DFT results

Task: estimate the r2SCAN result for an O atom (bonded to 1 Ga and 3 Zn; 3.22 Å from the defect) at an O vacancy (charge +2; the missing O was bonded to 1 Ga and 2 Zn; nearest metals Zn at 2.3 Å, Zn at 2.6 Å, Ga at 2.9 Å, Zn at 3.1 Å and Zn at 3.1 Å) in Ga-Zn-O in the amorphous phase (Ga:Zn at. ratio 1:2) (remark: such values missed their lab check; a learned potential made the glass).
Answer: NQCC C_Q for ¹⁷O -3.38 MHz and EFG asymmetry parameter η 0.72

Q: What does HSE06//r2SCAN+rVV10 give for an individual hydrogen adatom on the surface of monolayer 1T-ZrS2 (remark: the same calculation in r2SCAN+rVV10 missed its lab check on barriers; the program warned about an electronic state; may depend on the cell and k-mesh)?
A: The activation energy for adatom hopping along the easiest direction is 0.695 eV.